Computed values

| Compound | Space group | Method | Computed bandgap [eV] |
|---|---|---|---|
| Ce3Tl | Pm-3m, no. 221 | PBE | 0.0 |
| Zr2CCl2 | P-3m1, no. 164 | HSE06 | 0.0 |